DFT results

Calculations on Hf_i⁰ in HfCuGeSi (P4/nmm) (calculated in a cell of 32 atoms) with HSE06 yield an average DOS within approximately ±0.4 eV of the Fermi level of 0.199 states/eV per atom. Calculations on N_i⁰ in TiPd8 (I4/mmm) (calculated in a cell of 27 atoms) with SG4 yield an average DOS within approximately ±0.4 eV of the Fermi level of 0.916 states/eV per atom. Calculations on TiNi2Si2 (I4/mmm) with HSE06 yield an average DOS within approximately ±0.4 eV of the Fermi level of 0.484 states/eV per atom, a modulus of rigidity (Hill average) of 62.41 GPa, a Young's modulus (Voigt–Reuss–Hill average) of 168.1 GPa, a c11 of 212.7 GPa, a c12 of 154.7 GPa and a c13 of 157.7 GPa. With WC, we obtain for MnFe4Ni15 (P4/mmm) an average DOS within approximately ±0.4 eV of the Fermi level of 0.800 states/eV per atom, a spin polarization P close to the Fermi level of -46.89 % and a largest on-site spin moment of 3.221 μ_B. With HISS, we obtain for Co4Ni2Cu (P3m1) an average DOS within approximately ±0.4 eV of the Fermi level of 0.289 states/eV per atom, a spin polarization P close to the Fermi level of -31.24 % and a largest on-site spin moment of 2.107 μ_B. With OFR2, we obtain for V_Pd⁰ (site 1 of 3) in PtPd3Ni4Si8 (Pm) (calculated in a cell of 32 atoms) an average DOS within approximately ±0.4 eV of the Fermi level of 0.287 states/eV per atom. With LDA, we obtain for V_La⁰ in LaPtSi2 (Cmcm) (calculated in a cell of 32 atoms) an average DOS within approximately ±0.4 eV of the Fermi level of 0.423 states/eV per atom. Calculations on C_i⁰ in AuCu14Zn (Amm2) (calculated in a cell of 48 atoms) with r²SCAN yield an average DOS within approximately ±0.4 eV of the Fermi level of 0.285 states/eV per atom. Calculations on CuSnSb (P3m1) with HISS yield an average DOS within approximately ±0.4 eV of the Fermi level of 0.343 states/eV per atom. Calculations on VW (Pm-3m) with HSE06 yield an average DOS within approximately ±0.4 eV of the Fermi level of 0.751 states/eV per atom. With r²SCAN, we obtain for V_Ca⁰ in CaZnGe (P63/mmc) (calculated in a cell of 24 atoms) an average DOS within approximately ±0.4 eV of the Fermi level of 0.385 states/eV per atom. With SOGGA, we obtain for Zn_V⁰ in V2Ir3Zn (P4/mmm) (calculated in a cell of 24 atoms) an average DOS within approximately ±0.4 eV of the Fermi level of 0.741 states/eV per atom.